Relaxed structures from a DFT study of atomic O adsorbed on Si-terminated NiSi2(111) precovered with 15.6 Si per nm²

They can include metastable forms and reference structures, such as a clean host or a free molecule. Learned potentials proposed many of the starting structures, and made any amorphous part.

A slab (Ni36OSi90), relaxed in rev-vdW-DF2 with the first 54 atoms held:
127
Lattice="11.5344 0 0 -5.7672 9.9891 0 0 0 27.5" pbc="T T F"
Si 0 2.22 6
Si 3.845 2.22 6
Si 7.69 2.22 6
Si -1.922 5.55 6
Si 1.922 5.55 6
Si 5.767 5.55 6
Si -3.845 8.879 6
Si 0 8.879 6
Si 3.845 8.879 6
Ni 1.922 1.11 6.785
Ni 5.767 1.11 6.785
Ni 9.612 1.11 6.785
Ni 0 4.44 6.785
Ni 3.845 4.44 6.785
Ni 7.69 4.44 6.785
Ni -1.922 7.769 6.785
Ni 1.922 7.769 6.785
Ni 5.767 7.769 6.785
Si 0 0 7.57
Si 3.845 0 7.57
Si 7.69 0 7.57
Si -1.922 3.33 7.57
Si 1.922 3.33 7.57
Si 5.767 3.33 7.57
Si -3.845 6.659 7.57
Si 0 6.659 7.57
Si 3.845 6.659 7.57
Si 1.922 1.11 9.139
Si 5.767 1.11 9.139
Si 9.612 1.11 9.139
Si 0 4.44 9.139
Si 3.845 4.44 9.139
Si 7.69 4.44 9.139
Si -1.922 7.769 9.139
Si 1.922 7.769 9.139
Si 5.767 7.769 9.139
Ni 0 0 9.924
Ni 3.845 0 9.924
Ni 7.69 0 9.924
Ni -1.922 3.33 9.924
Ni 1.922 3.33 9.924
Ni 5.767 3.33 9.924
Ni -3.845 6.659 9.924
Ni 0 6.659 9.924
Ni 3.845 6.659 9.924
Si 0 2.22 10.709
Si 3.845 2.22 10.709
Si 7.69 2.22 10.709
Si -1.922 5.55 10.709
Si 1.922 5.55 10.709
Si 5.767 5.55 10.709
Si -3.845 8.879 10.709
Si 0 8.879 10.709
Si 3.845 8.879 10.709
Si -1.903 3.321 12.28
Si 1.944 3.315 12.273
Si 5.791 3.317 12.279
Si -3.822 6.645 12.281
Si 0.023 6.645 12.28
Si 3.871 6.643 12.279
Si -5.747 9.975 12.275
Si -1.895 9.974 12.276
Si 1.947 9.986 12.261
Ni 0.041 8.873 13.043
Ni 3.851 8.872 13.042
Ni 0.023 2.207 13.068
Ni 3.864 2.202 13.068
Ni 7.711 2.207 13.073
Ni -1.905 5.54 13.099
Ni 1.945 5.534 13.072
Ni 5.797 5.532 13.091
Ni -3.821 8.87 13.068
Si -1.88 7.775 13.842
Si 5.771 7.77 13.832
Si 1.943 1.1 13.874
Si 5.789 1.095 13.861
Si 9.636 1.095 13.857
Si 0.027 4.423 13.872
Si 3.864 4.42 13.87
Si 7.714 4.41 13.902
Si 1.947 7.755 13.863
Si 0.035 2.204 15.418
Si 3.88 2.198 15.417
Si 7.722 2.182 15.428
Si -1.887 5.516 15.446
Si 1.956 5.519 15.425
Si 5.796 5.516 15.44
Si -3.81 8.868 15.411
Si 0.058 8.861 15.387
Si 3.857 8.865 15.384
Ni 1.96 1.085 16.249
Ni 5.795 1.066 16.223
Ni 9.661 1.075 16.215
Ni 0.028 4.409 16.242
Ni 3.885 4.403 16.242
Ni 1.962 7.732 16.231
Ni -1.836 7.783 16.189
Ni 5.756 7.783 16.175
Ni 7.722 4.338 16.334
Si -3.809 6.598 16.695
Si -1.872 3.283 17.025
Si 1.954 3.312 16.995
Si 5.786 3.278 17.021
Si 0.04 6.639 16.977
Si 3.884 6.639 16.973
Si -5.732 9.977 16.985
Si -1.887 9.978 16.987
Si 1.964 9.952 16.957
Si 5.756 1.109 18.611
Si 9.634 1.109 18.603
Si 3.866 4.481 18.649
Si 1.918 7.785 18.644
Si 1.919 1.171 18.66
Si -0.027 4.474 18.654
Si -1.748 8.002 18.673
Si 5.589 8.008 18.667
Si 7.704 4.156 18.822
Si -3.848 7.032 18.948
Si 7.702 0.028 19.57
Si 1.93 3.399 19.61
Si 0.019 6.697 19.639
Si 3.832 6.702 19.637
Si -0.026 0.146 19.698
Si 3.875 0.146 19.703
Si -1.83 3.208 19.672
Si 5.691 3.224 19.665
O 7.697 5.582 19.726
